formula & space group & system & functional & remark & result \\
\hline
Ru atom inserted into amorphous MgAl$_{2}$O$_{4}$ & - & charge state q = +1, arithmetic mean over cells & r2SCAN & not checked against measurements; a learned potential made the glass; a lower path may be missing & E$_{m}$ for migration 10 Å away from the lowest-energy site 2.21 eV \\
gallium antimonide (GaSb) & F$\bar{4}$3m & (110) equi-biaxial tensile straining with free Poisson relaxation perpendicular to the plane & RPBE & not checked against measurements & first-peak true stress of the perfect crystal in biaxial tension 6.69 GPa; biaxial ε$_{eng}$ at σ$_{peak}$ 16 % \\
nitrogen interstitial near the heterointerface of an amorphous Al$_{2}$O$_{3}$ film on amorphous InGaZn$_{4}$O$_{7}$ & - & a-InGaZn$_{4}$O$_{7}$, 1.7 Å from interface 1, bonding 1 Al + 2 O (charge +3) / 1 O + 3 Zn (charge -1) & HSE06 & one site in one model; its depth differs with its charge; this method missed its lab check & 14N isotropic hyperfine interaction at the main spin-bearing atom, charge state +2 37.0 MHz \\
iridium silicide (IrSi) & Pnma & vacancy-mediated Fe diffusion, replacing iridium, paired with an iridium vacancy, b the shortest and c the longest axis & PBEsol on r²SCAN geometries & the same calculation in r2SCAN missed its lab check; an upper bound & diffusion activation energy at constant vacancy concentration 2.85 eV \\